Simulation summary

compound	symmetry	system	theory	result
tetragonal Mo5Si3	I4/mcm	(112) surface	r2SCAN	work function Φ 4.20 eV
jeppeite (K2Ti6O13)	-	(100) slab	r2SCAN	surface energy σ 0.71 J/m2
CdGeO3 ilmenite	R-3, no. 148	-	DD-RSH-CAM with spin-orbit coupling	calculated bandgap difference (lowest direct − fundamental, DD-RSH-CAM) 0.13 eV
K2Ag4S3	C2/m, no. 12	-	r2SCAN+rVV10	G-modulus 16 GPa; Young's modulus 43 GPa
Ca3Au4	R-3	-	r2SCAN+rVV10	volume 22.7 Å3/atom
kesterite Cu2ZnGeS4	-	-	r2SCAN	bulk modulus B 83 GPa
Nb2OsB2	P4/mnc, no. 128	-	r2SCAN	net magnetization 0.00 μB per atom
K6OTe2	Fm-3m, no. 225	-	r2SCAN+rVV10	density ρ 2.85 g/cm^3; decomposition energy (negative if stable) 22 meV atom⁻¹; atomization energy per atom 2.70 eV/atom
CaRh2O4	Pnma, no. 62	-	r2SCAN	crystal elongation from the Wulff construction 1.07; equilibrium crystal shape (ECS) flatness 1.05; surface area fraction of the dominant form on the equilibrium crystal shape 20 %; area-weighted mean surface energy from the Wulff construction 1.79 J/m2; nanoparticle formation energy (size 5 nm) -1.509 eV/atom; sphericity of the Wulff shape 0.951
Hf4ZnN2	Cmcm	neutral N vacancy	r2SCAN	net magnetic moment of the vacancy supercell relative to the pristine supercell 0.00 μB
LaNi2AsO6	P1	(011) surface	r2SCAN+U+rVV10	surface energy σ 1.19 J/m2
HfSe3	P21/m, no. 11	-	HSE06	calculated smallest direct band-gap energy Eg,dir 1.29 eV